DFT results

monoclinic zirconia, F-Hf pair (F$_{O}$–Hf$_{Zr}$), q = 0, S = 1/2, 3-fold coordinated O site with a mean Zr–O distance of 2.09 Å, approximate C1 symmetry / DD-PBE0 on HSE06 geometries / total fluorine spin population 0.04 electrons / total hafnium spin population 0.00 electrons / total oxygen spin population 0.26 electrons / total zirconium spin population 0.69 electrons